{"formula": "L10 NiFe", "sg": "P4/mmm", "case": "P4/mmm starting geometry", "xc": "GGA-PBEsol", "formation energy [eV per atom]": -0.05}
{"formula": "cubic ZnMn2Te4", "sg": "Fd-3m", "xc": "SCAN", "remark": "doubtful: it includes the strain energy of another functional's geometry", "formation energy [eV per atom]": -0.41}
{"formula": "In4P2AsSb", "sg": "Cm", "xc": "PET-OMat-S (machine-learned potential)", "formation energy [eV per atom]": -0.18}
{"formula": "orthorhombic Ti3MoSi8", "sg": "Amm2", "xc": "SCAN", "remark": "doubtful: it includes the strain energy of another functional's geometry", "formation energy [eV per atom]": -0.41}
{"formula": "BaSO4", "sg": "Cmcm", "xc": "SevenNet-0 (machine-learned potential)", "formation energy [eV per atom]": -2.27, "experiment": "BaSO4 (Pnma): formation enthalpy = -1473.2 kJ/mol (298 K)"}
{"formula": "monoclinic CuCdS2", "sg": "C2/m", "xc": "PET-OMAD-S (machine-learned potential)", "formation energy [eV per atom]": -0.29}
{"formula": "trigonal CsRbTiF6", "sg": "P3m1", "xc": "LAK", "remark": "doubtful: it includes the strain energy of another functional's geometry", "formation energy [eV per atom]": -3.62}
{"formula": "cubic KRbCo2F6", "sg": "Fm-3m", "xc": "rSCAN", "remark": "doubtful: it includes the strain energy of another functional's geometry", "formation energy [eV per atom]": -2.53}
{"formula": "HfZr3O8", "sg": "Pm", "xc": "LDA", "remark": "doubtful: it includes the strain energy of another functional's geometry", "formation energy [eV per atom]": -3.86}
{"formula": "orthorhombic Cd2Hg2ZnS5", "sg": "Imm2", "xc": "PBE+D3", "formation energy [eV per atom]": -0.51}
{"formula": "Rb2Cr6O13", "sg": "C2/m", "xc": "PBE+U", "formation energy [eV per atom]": -1.99}
{"formula": "Ta2Nb2AsP3", "sg": "C2", "xc": "PET-MAD-S 1.6 (machine-learned potential)", "formation energy [eV per atom]": -0.97}
{"formula": "WRu", "sg": "P-6m2", "xc": "LDA", "formation energy [eV per atom]": 0.09}
{"formula": "tetragonal Sr2ZrPbO6", "sg": "P4/mmm", "xc": "MACE-MPA-0 (machine-learned potential)", "formation energy [eV per atom]": -2.56}
{"formula": "TaNbS2Se2", "case": "two-dimensional structure", "xc": "SevenNet-0 (machine-learned potential)", "formation energy [eV per atom]": -0.95}
{"formula": "cubic NdCoGa3", "sg": "Pm-3m", "xc": "GGA-PBE", "formation energy [eV per atom]": -0.45}
{"formula": "orthorhombic GaAl2Sb3", "sg": "Imm2", "xc": "r2SCAN+rVV10", "formation energy [eV per atom]": -0.21}
{"formula": "monoclinic RbGdW2O8", "sg": "C2/c", "xc": "PBE+U", "formation energy [eV per atom]": -2.67}
{"formula": "monoclinic GeHf5N8", "sg": "Pm", "xc": "PET-OMat-S+D3(BJ) (machine-learned potential)", "formation energy [eV per atom]": -1.38}
{"formula": "orthorhombic PbRuO3", "sg": "Imma", "xc": "GGA-PBE", "remark": "doubtful: it includes the strain energy of another functional's geometry", "formation energy [eV per atom]": -1.00}
{"formula": "trigonal tritin tetranitride (Sn3N4)", "sg": "P31c", "xc": "PBE+D3(BJ)", "remark": "doubtful: it includes the strain energy of another functional's geometry", "formation energy [eV per atom]": 0.24}
{"formula": "HfS", "sg": "Fm-3m", "xc": "PET-MAD-S 1.6 (machine-learned potential)", "formation energy [eV per atom]": -1.33}
{"formula": "tetragonal CsSn2Br5", "sg": "I4/mcm", "xc": "LDA", "remark": "doubtful: it includes the strain energy of another functional's geometry", "formation energy [eV per atom]": -1.29}
{"formula": "Pd3Ir", "sg": "Pm-3m", "xc": "SevenNet-l3i5 (machine-learned potential)", "formation energy [eV per atom]": 0.17}